PBEsol on r2SCAN geometries gives tin interstitial in amorphous SiOCN with 11% hydrogen (E_F halfway between the valence and conduction band edges) (remark: not checked against measurements; the glass is a bond-switching model; no lower charge was tried) a stable charge state q of 0.00 e.
r2SCAN ΔSCF on r2SCAN+rVV10 geometries gives a surface O atom (bonded to 3 Zr, and to Si of the adsorbate; 0.1 Å below the adsorbate-free surface's top heavy atom) beside intact adsorbed SiH2I2 on bare monoclinic ZrO2(-111) (coverage 0.75 per nm²) (remark: its lab check passed, but had no case like this; partly dissociated, with a bond stretched by over 18%; at best metastable, as a reacted form is lower) a binding energy E_b of the oxygen 1s level with respect to the vacuum level of the surface without adsorbates (calibrated to one measured line) of 536.53 eV, an O 1s chemical shift referenced to the substrate's own O 1s line of 1.38 eV, an O 1s core-level shift excluding final-state screening, relative to the same line of the substrate of 0.90 eV and a final-state relaxation term in BE(O 1s) − BE(substrate O 1s) of 0.48 eV.
rev-vdW-DF2 on r2SCAN+rVV10 geometries predicts that the reaction Si-N + HBr → Si-Br + H-N of one molecule with one Si-N bond in silicon-rich amorphous SiN:H network in which H makes up 13% of the atoms (Si₅₂N₅₆H₁₆ cell) (at one 1.74 Å bond picked for a low transition state and for a low product, with the attacked Si bonded to 2 N and 2 Si, and the leaving N to 1 H and 2 Si at angles of 113° and 138° to the bond) (remark: the same calculation in r2SCAN+rVV10 missed its lab check on reaction energies; the glass is a bond-switching model; the attacked bond doesn't fully break) has a ΔE_r with respect to the isolated gas molecule and the empty glass host (exothermic if < 0) of -0.66 eV.
optB88-vdW//rev-vdW-DF2 gives SiH₂Cl₂(ads) → SiH₂Cl(ads) + Cl(ads) on TaSi₂(10-12) (Si termination, I precoverage 6.5 nm⁻²) (periodic surface cell of 1.53 square nanometres) (remark: the same calculation in rev-vdW-DF2 missed its lab check on clean surfaces' barriers; the surface itself rearranges; an adsorbed state may be short-lived; it may split as it lands; the layer rearranges into a higher form than its reference, and a lower one may exist; the search may have missed a lower arrangement of the layer) an energy barrier for the surface reaction from the adsorbed initial state of 2.09 eV.
r2SCAN+rVV10 gives an N atom (bonded to H, C and Si, and to Si of the surface; donating an H bond to N; N-C 1.56 Å, N-Si 1.93 Å, N-surface Si 1.86 Å) of intact adsorbed SiH2(NHtBu)2 on bare β-Si₃N₄ (0001) surface (surface concentration Γ = 0.67 nm⁻²) (remark: the surface is metastable, as it has a lower form; partly dissociated, with a bond stretched by over 18%; at best metastable, as a reacted form is lower) an interatomic distance between bonded N and H atoms of 1.04 Å, a H···N hydrogen-bond length (as donor) of 2.08 Å and a height above the topmost non-hydrogen atom of the adsorbate-free surface of 1.2 Å.
DFT-r2SCAN gives AlN (P63mc) with S on 6.25% of the N sites (3.0×10²¹ cm⁻³) (periodic array of neutral dopants, at the undoped r2SCAN lattice, no spin-orbit coupling) (remark: not checked against measurements) a doping-induced valence band edge shift (aligned at the host cores) of -0.058 eV, a retained spectral weight at the valence band maximum (VBM) of 96 %, a fraction of the valence band edge state on sulfur of 6.5 % and an E_v(minority spin) − E_v(majority spin) of 0.028 eV.
HSE06 ΔSCF on r2SCAN+rVV10 geometries gives a Sn atom (bonded to 4 Cl, and to O of the surface) of intact adsorbed SnCl4 on α-cristobalite SiO₂(101) surface with 2.4 OSi(CH3)3 and 2.4 OH groups per nm² (surface concentration Γ = 0.61 nm⁻²) (remark: not checked against measurements; one of several forms of this termination; less sure, as electrons probably drifted into a level that the hole pulls down) a Sn 3d5/2 core-level shift with respect to Sn bound to 4 Cl atoms in gaseous SnCl₄ of -1.73 eV.
rev-vdW-DF2 predicts that AlI₃ on Al/Ni-terminated NiAl(110) with 3.0 Me-amd nm⁻² preadsorbed (1.64 nm² cell, Me-amd: N,N'-dimethylacetamidinate) (remark: a pose with a barely broken bond is lower; an adsorbed state may be short-lived; it may split as it lands) has a length of the longest Al-I bond within the adsorbed species of 2.54 Å.
RPBE//r2SCAN+rVV10 gives the reaction O(surface) + 2 HF(g) → 2 F(surface) + H2O(g) on bare tetragonal SrTiO₃(001), TiO₂-ended, after 9.9 O per nm² were each replaced by 2 F (in-plane supercell area: 1.21 nm2) (remark: not checked against measurements; a rebuilt layer, which a real surface needn't reach; the slab may be too thin) an average reaction energy from zero to this coverage of -1.99 eV and an average reaction energy from 7.4 per nm² to this coverage of -2.23 eV.
LAK on r2SCAN geometries gives an O atom (bonded to 1 Ga and 3 Zn; 2.99 Å from the defect) at interstitial H (charge -1; as H on metal; nearest metals Zn at 1.6 Å, Zn at 1.8 Å, Ga at 3.1 Å, Ga at 3.2 Å and Zn at 3.3 Å) in a-GaZnO (Ga:Zn = 1:1) (remark: such values missed their lab check; a learned potential made the glass; usually not the lowest form at this charge) a nuclear quadrupole coupling constant C_Q of ¹⁷O of 2.24 MHz.
TASK gives C at an interstitial site near the interface of nitrided SiO₂ on 4H-SiC(11-20) (0.9 Å into the 4H-SiC from interface 2, bonded to 1 O at charge +2, bonded to 1 N + 3 Si at charge -2) (remark: one site in one model; includes a wider rearrangement of the stack; the same calculation in HSE06 missed its lab check) a thermodynamic charge-state transition energy (-1/-2) measured from the valence band top of 4H-SiC of 2.55 eV.
PBE0-D3(BJ)/SMD//B3LYP-D4 with no outer waters gives the aqueous conversion of [Mn(NH3)5(H2O)]³⁺ (octahedral, quintet) to [Mn(NH3)5]³⁺ (square pyramidal, quintet) (H₂O(l) used to balance the equation) (remark: not checked against measurements) a standard Gibbs energy change at 25 °C of 20.3 kJ/mol.